Calculated properties

At the r2SCAN+rVV10 level, a Sn atom (in C6H18N3Sn; bonded to 3 N, and to 2 O of the surface) of the adsorbed product of the step Sn(NMe2)4 → Sn(NMe2)3* + NMe2* on bare wurtzite ZnO(10-10) surface (coverage 0.75 × 10¹⁴ cm⁻²) (remark: the product may have lower forms) shows a shortest Sn–N bond length of 2.05 Å, a largest bonded Sn–N distance of 2.21 Å, a Sn–O bond length to the surface of 2.09 Å and a height above the topmost non-hydrogen atom of the adsorbate-free surface of 1.6 Å.

According to r2SCAN+rVV10, a Sn atom (bonded to 4 N, and to Si and Ni of the surface) of intact adsorbed Sn(NMe2)4 on bare NiSi(010), in the setting Pnma, whose b is the shortest axis (coverage 0.44 per nm²) (remark: the thin slab distorts; the surface is metastable, as it has a lower form; at best metastable, as a reacted form is lower) has a shortest Sn–N bond length of 2.06 Å, a largest bonded Sn–N distance of 2.37 Å, a Sn–Si bond length to the surface of 2.70 Å, a Sn–Ni bond length to the surface of 2.90 Å and a height above the topmost non-hydrogen atom of the adsorbate-free surface of 2.5 Å.